Simulation summary

formula & space group & case & theory & electron work function [eV] \\
\hline
Al$_3$CuTi & P3m1, trigonal & (11$\bar{2}$0) facet, 8.3 Å thick & DFT-PBEsol & 4.16 \\